First-principles data

| Formula | Symmetry | System | Method | Result |
|---|---|---|---|---|
| InNaO | P4/mmm, #123 | (001) biaxial strain, ε = +1% | r²SCAN | average DOS within approximately ±0.2 eV of the Fermi level 0.200 states/eV per atom |
| hexagonal WO3 | P6/mmm, #191 | pressurized to 1.5 GPa | LDA | harmonic mean of the directional hole effective masses 1.847 m₀ |